| formula | space group | system | functional | remark | result |
|---|---|---|---|---|---|
| LiC2HO2 | P-1, #2 | uniaxial strain ∥ [100]: +1.5% | optB86b-vdW | - | calculated direct band gap 3.307 eV |
| AlB4N3P2 | Imm2, #44 | - | PBEsol | doubtful | ε∞ (isotropic average) 7.850; lattice thermal conductivity (κxx + κyy + κzz)/3 at 300 K 9.049 W/m-K; direction-averaged lattice contribution to the thermal conductivity at 300 K with every element isotopically pure 9.147 W/m-K; directionally averaged long-wavelength refractive index 2.802 |
| scheelite-type ScVO4 | I41/a | -0.75% biaxial strain in the (001) plane | PBEsol | - | static relative permittivity 22.3 |
| LaY3Se6 | Fdd2 | - | HSE06 | - | highest zone-center phonon frequency of the computed cell 229.9 cm^-1; mixing enthalpy with respect to Fddd La2Se3 and Fddd Y2Se3 19.49 meV atom⁻¹ |